Simulation summary

Compound & Symmetry & Theory & Computed band gap [eV] \\
\hline
monoclinic Na$_{2}$CrCl$_{4}$ & P2$_{1}$/c & DFT (r2SCAN) & 1.36 \\
tetragonal Ag$_{2}$PdBr$_{6}$ & I4/m & HSEsol & 0.98 \\